According to MACE-MPA-0 (machine-learned potential), Nb$_3$V$_3$Sn$_2$ in R32 has an atomic volume of 17.4 Å³/atom. According to SevenNet-0 (machine-learned potential), TaW3Mo3 in Cm (+1% biaxial strain in the (001) plane) has an atomic volume of 16.5 Å³/atom. According to WC, ZrMoN$_2$ in R$\bar{3}$m (at 5 GPa) has a calculated band-gap energy of 0.00 eV. According to RPBE, SrAg2Si2 in I4/mmm (+2% biaxial strain in the (001) plane) has a N(E) within ~0.2 eV of E$_F$ of 0.316 states/eV per atom. According to PET-OMat-S (machine-learned potential), NiCdIn$_8$ in C222 has an incompressibility of 39 GPa. According to PBEsol, TaSbO5 in I4mm has a CBM effective mass of 0.92 m_e. At the PBE level, Sb$_2$FeGaO$_6$ in R3 (-1.5% biaxial strain in the (0001) plane) shows a unit-cell parameter a of 5.567 Å, a c of 14.52 Å, a crystallographic density D$_x$ of 5.943 g/cm3, a mean nearest-neighbour distance of 1.950 Å, a d$_{min}$(O–first shell) of 1.918 Å and a distance from oxygen to the furthest atom in its first coordination sphere of 2.242 Å. At the r2SCAN level, ordered Mg$_2$Sn$_{0.5}$Si$_{0.5}$O$_4$ in F$\bar{4}$3m shows a Hill-averaged shear modulus G$_H$ of 86.89 GPa, a VRH Young's modulus of 222.0 GPa, an elastic constant C$_{11}$ of 255.4 GPa, an elastic constant C$_{12}$ of 121.4 GPa and an elastic constant C$_{44}$ of 103.4 GPa. At the PBEsol level, ordered ZnTe$_{0.25}$Se$_{0.25}$S$_{0.5}$ in Cm shows a formation energy of -0.62 eV atom⁻¹. At the GFN1-xTB (tight binding) level, an atomically thin sheet of ordered MoS$_{1.5}$Se$_{0.5}$ (-1.5% uniaxial strain along a shortest lattice vector) shows a hole effective mass (harmonic mean over directions) of 1.384 m_e, an E$_{strain}$ of 1.775 meV per atom and a uniaxial stress (tension positive) of -1.233 N/m. At the PBE+D3(BJ) level, ordered W$_{0.5}$Mo$_{0.5}$Te$_2$ in P2$_1$/m (-0.8% biaxial strain in the (001) plane) shows an atomic volume of 24.4 Å³/atom. At the MACE-MPA-0+D3(BJ) (machine-learned potential) level, PbGe$_2$SiO$_8$ in Cmmm shows an atomic volume of 10.2 Å³/atom. According to r2SCAN, TiS in P$\bar{6}$m2 (remark: doubtful) has a N(E) within ~0.2 eV of E$_F$ of 0.152 states/eV per atom. At the PBEsol level, Pb$_3$GeSn$_2$ in P3m1 (remark: doubtful: it includes the strain energy of another functional's geometry) shows a formation energy of 0.21 eV atom⁻¹. According to PBE+U, Na2Ni4Zn2O7 in P42nm has a highest spin magnetic moment among all atomic sites of 1.750 Bohr magnetons. According to PBEsol, Pb₃SSeTe in P3m1 has a formation energy of -0.48 eV atom⁻¹.